First-principles data

compound & space group & system & lab value & theory & E$_{form}$ [eV atom⁻¹] \\
\hline
monoclinic ordered Cd$_{0.125}$Zn$_{0.875}$O & Cm & - & - & HSE & -1.46 \\
Ba8In8O19 & Cm & - & - & r²SCAN & -2.28 \\
Cu3SiSe4 & I-42m & - & - & HSE06+D3 & -0.32 \\
cubic In$_{26}$IrN$_{27}$ & F$\bar{4}$3m & - & - & r2SCANh & -0.01 \\
rhombohedral ThB$_{2}$C & R$\bar{3}$m & - & - & r²SCAN & -0.59 \\
hexagonal Ba$_{3}$MgTa$_{2}$O$_{9}$ & P6$_{3}$/mmc & - & - & HSE & -3.09 \\
Ca3PtZn2 & Pnma & - & - & r²SCAN & -0.54 \\
orthorhombic ZnFeRhO$_{4}$ & Imma & - & - & r2SCAN+U & -1.48 \\
triclinic Sn$_{7}$MoO$_{16}$ & P$\bar{1}$ & - & - & r2SCANh & -1.77 \\
orthorhombic BiIn$_{2}$Se$_{4}$I & Pnma & - & - & r2SCAN+rVV10 & -0.61 \\
Rb8Na & I4/mmm & - & - & r2SCAN+rVV10 & 0.01 \\
monoclinic SrCu$_{3}$Si$_{2}$ & C2/m & - & - & r²SCAN & -0.28 \\
rhombohedral Sc$_{16}$TiGe$_{15}$O$_{56}$ & R$\bar{3}$m & - & - & r²SCAN & -2.81 \\
orthorhombic GdIr & Cmcm & - & - & r²SCAN & -0.74 \\
triclinic IrZn$_{7}$Ge$_{8}$As$_{12}$P$_{4}$ & P1 & - & - & r²SCAN & -0.20 \\
α-SrSiO3 & C2/c & - & formation enthalpy = -1633.9 kJ/mol (298 K) & r2SCANh & -3.29 \\
ScGeSe & P4/nmm & - & - & r²SCAN & -1.17 \\
monoclinic Co$_{3}$In$_{2}$O$_{8}$ & C2/m & - & - & r²SCAN & -1.47 \\
hexagonal TcIr & P$\bar{6}$m2 & - & - & r²SCAN & -0.23 \\
rhombohedral Cu$_{2}$MgP$_{2}$S$_{6}$ & R3 & - & - & HSE06+D3 & -0.60 \\
Na6Sr18ScRu5O36 & P-3 & - & - & r²SCAN & -2.48 \\
bunsenite (NiO) & - & - & formation enthalpy = -239.7 kJ/mol (298.15 K) & r2SCAN+rVV10 & -1.21 \\
hexagonal Zr$_{2}$GaN & P6$_{3}$/mmc & - & - & GGA-PBEsol & -1.28 \\
monoclinic CuZn$_{2}$(BC$_{4}$N$_{4}$)$_{3}$(CN)$_{4}$ & Cm & no spin & - & r2SCAN+rVV10 & 0.33 \\
LiTiVO4 & P43 & - & - & r2SCAN+U & -2.85 \\
tetragonal Hf$_{3}$Pd$_{12}$Zn & P4/mmm & - & - & r²SCAN & -0.77 \\
Lu12MnTa3O28 & C2 & - & - & r²SCAN & -3.54 \\
monoclinic SrMg$_{2}$(PO$_{4}$)$_{2}$ & P2$_{1}$/c & - & - & HSE & -2.84 \\
tetragonal ordered ZnSe$_{0.75}$S$_{0.25}$ & I$\bar{4}$2m & - & - & HSE & -0.89 \\
PbCu2TeSe2 & Imm2 & - & - & r²SCAN & -0.21 \\
tetragonal Ca$_{2}$VO$_{4}$ & I4/mmm & - & - & r2SCAN+U & -3.02 \\
trigonal Co$_{2}$GaGe$_{2}$ & P$\bar{3}$m1 & - & - & r²SCAN & -0.07 \\